Computed values

DFT-PBEsol run on rhombohedral ScIn2AlO6 in R3 (remark: doubtful) finished: hole eff. mass (directional harmonic avg.) = 2.436 m_0
DFT-PBE run on monoclinic NaLiS2 in C2/m, (010) surface plane, film thickness 9.2 Å (remark: doubtful: it includes the strain energy of another functional's geometry) finished: surface energy γ = 0.37 J/m2
DFT-PBE run on rhombohedral SnSi3 in R3m, (11-20) surface plane, 8.1 Å film with H-terminated surfaces finished: computed smallest valence-to-conduction band gap at the same k-point = 1.167 eV
rigid-ion Morse (force field) run on TiSn3O8 in C222 finished: Debye temperature ΘD from the average sound velocity = 494.9 K
r2SCANh run on rhombohedral In3Al2As5 in R3m finished: computed widest DOS gap near the Fermi level EF = 1.171 eV, computed gap between the highest occupied and lowest unoccupied levels = 1.171 eV
DFT-PBEsol run on tetragonal BST50 in P4mm, N_O (site 4 of 4), 16.7% N substitution finished: computed widest DOS gap near the Fermi level EF = 0.871 eV, computed gap between the highest occupied and lowest unoccupied levels = 0.000 eV; vs observed: Ba0.5Sr0.5TiO3 (alloy, Pm-3m): optical gap 3.2 eV (film, spin-coated at 8000 rpm on Si, annealed at 850 C, Tauc plot from reflectance)
PET-OMat-S+D3(BJ) (machine-learned potential) run on rhombohedral BiSbSe2Te in R3m, 2D sheet, number of layers: 2 finished: cleavage energy = 0.41 J/m2
DFT-PBE run on tetragonal HZO in I41/a, V_O^0, 24 atoms per supercell finished: max. displacement of host atoms = 0.235 Å
DFT (LDA) run on RbO3Cl in R3m, Sr substituting for Rb, 25% Sr finished: computed widest DOS gap near the Fermi level EF = 3.792 eV, computed gap between the highest occupied and lowest unoccupied levels = 0.130 eV
DFT-r2SCAN run on rhombohedral yttrium indium oxide in R32 (remark: doubtful: it includes the strain energy of another functional's geometry) finished: E_form = -2.81 eV/atom
DFT-PBE run on hexagonal manganese bismuth in P63/mmc, (10-10) surface plane, film thickness 14.9 Å finished: computed band gap Eg = 0.00 eV; vs observed: bulk MnBi (low-temperature phase, NiAs type, P63/mmc): band gap 0 eV (metallic, no gap)
DFT-PBE run on tetragonal GeSi5N8 in I-4, O_N (next to 1 Ge and 2 Si), 1 out of 16 finished: cell length a = 6.553 Å, unit cell dimension c = 6.657 Å, average bond length at the dopant site (3 nearest neighbors) = 1.890 Å, change in average atomic volume = 1.598 %
PBEsol+D3(BJ) run on rhombohedral indium sulphide in R-3c, (0001) surface plane, film thickness 6.0 Å finished: conduction band minimum below the vacuum level = 4.80 eV
rev-vdW-DF2 run on trigonal Sn2S3Te in P3m1, V_Sn^0 (next to 6 S), 24 atoms per supercell, pure elements as reference (remark: doubtful: the cell, or its vacuum, may be too small for this result) finished: ΔEf = 2.65 eV
DFT-PBE run on trigonal MoCrC2 in P-3m1 finished: electronic DOS in a window of about ±0.2 eV centered on the Fermi energy = 0.453 states/eV per atom, Fermi velocity averaged over the Fermi surface = 2.904 10⁵ m/s
DFT-PBE run on orthorhombic Ti3IrSi4 in Pmc21, V_Ti^0 (site 3 of 3), 32 atoms per supercell finished: electronic DOS in a window of about ±0.4 eV centered on the Fermi energy = 0.567 states/eV per atom